Simulation summary

compound  symmetry  method  calculated minimum vertical band gap [eV]
hexagonal ordered Ge$_{0.5}$Si$_{0.5}$C  P$\bar{6}$m2  PBE+D3(BJ)  1.535
trigonal SnSi$_2$C$_3$  P3m1  GW (G₀W₀@PBE)  3.265
monoclinic HfPtS$_4$  P2/m  LAK  1.387
trigonal Pb$_2$GeSTe$_2$  P3m1  HSE06@PBE  0.838